Computed values

Formula; Space group; Case; Theory; Change in volume [%]
TiCrAlC; P3m1; at 6 GPa; DFT (PBEsol); -3.216
tetragonal Pb2SnTiO6; #123; at 4 GPa; DFT (PBEsol); -2.148
tetragonal SrSnBr4; #129; at 1 GPa; r²SCAN+rVV10; -4.064
SrHfBi2Sb4; P4/mmm; at 1 GPa; DFT (PBEsol); -1.571
tetragonal PbHg3SeTe3; #123; at 3 GPa; DFT (PBEsol); -4.772
tetragonal MgY2O4; #139; at 2 GPa; r2SCAN meta-GGA; -1.178
trigonal Zn6SSe3Te2; #156; at 3 GPa; DFT (PBE); -4.919
tetragonal NdZn2Si2; #139; at 4 GPa; DFT (PBEsol); -4.040
tetragonal SiIn; #119; at 0.5 GPa; DFT (PBEsol); -0.725
SnCdO2; P4mm; at 2 GPa; rev-vdW-DF2; -4.619
trigonal AuInSeTe; #156; at 8 GPa; DFT (PBE); -13.19
tetragonal YInSnMoS8; #119; at 4.5 GPa; DFT (PBEsol); -6.159
HfSSe; P3m1; at 0.5 GPa; PBE+D3(BJ); -1.407
trigonal HfZr2O6; #164; at 8 GPa; DFT (PBE); -3.074
trigonal In3Al3N4P2; #156; at 6 GPa; r2SCAN meta-GGA; -4.431
TaVSe5; I4mm; at 2 GPa; DFT (PBEsol); -4.287
rhombohedral Ag3Au3Sb2; #160; at 4 GPa; DFT (PBEsol); -3.234
trigonal VReSTe3; #156; at 4 GPa; r²SCAN+D3(BJ); -8.406
trigonal TaSbCl; #156; at 2 GPa; PBE+D3(BJ); -3.594
rhombohedral Sc4YAl2N7; #160; at 8 GPa; DFT (PBE); -3.648
trigonal Cs2PdC2; #164; at 0.5 GPa; DFT (PBE); -2.253
hexagonal IrCuAl6; #187; at 1.5 GPa; DFT (PBE); -1.213
tetragonal HfWS5; #107; at 2 GPa; DFT (PBE); -3.997
tetragonal MnFeNi6; #123; at 2.5 GPa; DFT (PBEsol); -1.152
S; P3221; at 3 GPa; PBE+D3(BJ); -16.20
Ruddlesden-Popper Ba2PbO4; -; at 5 GPa; DFT (PBE); -5.104
tetragonal HfTiSnSiO8; #119; at 4 GPa; DFT (PBEsol); -1.796
GaInNAs; R3m; at 1 GPa; rVV10; -1.956
trigonal TaWS2Se2; #156; at 2 GPa; PBE+D3(BJ); -3.342
CuCdInO3; P3m1; at 15 GPa; r2SCAN meta-GGA; -8.946
rhombohedral PbSnSe2; #166; at 4 GPa; DFT (PBEsol); -6.186
rhombohedral Ti2CN; #166; at 10 GPa; DFT (PBEsol); -3.230